DFT results

## Zr2Mo3Ir in R-3m
SevenNet-l3i5 (machine-learned potential) results
Voigt–Reuss–Hill shear modulus: 35.62 GPa
Hill-averaged Young's modulus: 101.4 GPa
C11: 270.4 GPa
C12: 206.3 GPa
C13: 191.0 GPa
C33: 281.1 GPa

## tetragonal Ni₂STe in P4̄m2, tetragonal
SCAN results
mean atomic volume: 18.1 A^3/atom

## tetragonal SrAu₂Sn₂ in I4/mmm, tetragonal
optPBE-vdW results
density of states N(E) averaged over approximately EF ± 0.2 eV: 0.464 states/eV per atom

## orthorhombic Al₆PAs₅ in C222, orthorhombic
PET-OMAD-S (machine-learned potential) results
mean atomic volume: 22.5 A^3/atom

## tetragonal Ti₂Ge in P4/nmm, tetragonal
r2SCAN results
bulk resistivity × MFP, c direction: 33.28 10⁻¹⁶ Ω m²

## trigonal CaMg₅Sb₄ in P3̄m1, trigonal
mBEEF results
E_f: -0.58 eV/atom

## tetragonal K₂HgSnSe₄ in I4̄2m, tetragonal, +3% biaxial strain in the (001) plane, other dimensions held
PET-MAD-S 1.6 (machine-learned potential) results
wavenumber of the lowest-lying optical phonon at the Brillouin zone centre (negative if imaginary): 32.76 1/cm

## monoclinic Ag₂Sb₂Se₃S₃ in Cm, monoclinic
r²SCAN+D4+SOC results
remark: doubtful: it includes the strain energy of another functional's geometry
mixing enthalpy with respect to Cmcm AgSbSe₃ and Cmcm AgSbS₃: 8.523 meV per atom